Compound, Symmetry, Case, Functional, Calculated band gap [eV], expt.
cesium aluminum sulfide (CsAlS2), C2/c, "-2.25% uniaxial strain along [010], other dimensions held", DFT-HSE06, 4.59, -
CH2ClI, Pna21, "+1% biaxial strain in the (001) plane, other dimensions held", PBE0, 5.40, -
CuLaOTe, P4/nmm, -, DFT-HSE06, 2.24, "band gap 2.3 eV (ZrCuSiAs type, direct)"
Ba2Ag4InPb3 intermetallic, P-4m2, -, DFT-HSE06, 0.00, -